Simulation summary

Sc2SbBi (space group P63/mmc), +1% biaxial strain in the (0001) plane by PBEsol -> min. optical phonon freq. at Γ (imag. as negative) 57.50 cm⁻¹
Li₂Ca₂AsP (space group No. 115) by r2SCAN+D3(BJ) -> formation energy per atom -1.1 eV per atom
BeZn₃S₄ (space group No. 215), under uniaxial strain of -0.8% in the [001] direction by r2SCAN -> volume per atom 18 Å³/atom
WRu₃ (space group No. 123) by HSE06 -> volume per atom 14 Å³/atom